Computed values

Compound	Space group	Method	Remark	E_form [eV per atom]
AlHf₅Pb₂	I4/mcm	optB88-vdW	doubtful: it includes the strain energy of another functional's geometry	-0.11
Sr6As3P	Cm	GGA-PBEsol	-	-1.08
V3Al	P4/mmm	PET-OMat-S (machine-learned potential)	-	-0.16
HfV2SnS8	Pm	BEEF-vdW	doubtful: it relaxed to a cell whose proportions differ from the given one's by over 8%	-0.91
CaInMg	Pnma	HSE	doubtful: it includes the strain energy of another functional's geometry	-0.36
CdNa₂SSe₃Si	Cm	PET-OMAD-S (machine-learned potential)	-	-0.80
Cd₄SSeTe₂	Cm	PET-OMat-S (machine-learned potential)	-	-0.52
PoSe₃	Im-3m	GGA-PBEsol	-	0.09
Nb₃S₈Ta	R-3m	DFT-LDA	doubtful: it includes the strain energy of another functional's geometry	-1.26
Au₃TiZn₂	P4/mmm	r2SCAN+D3(BJ)-ATM	-	-0.32
Fe3PtPd2	Pmmm	GGA-PBEsol	-	-0.09
BrCl₃CsH₂Rb	C2	rSCAN	doubtful: it includes the strain energy of another functional's geometry	-1.40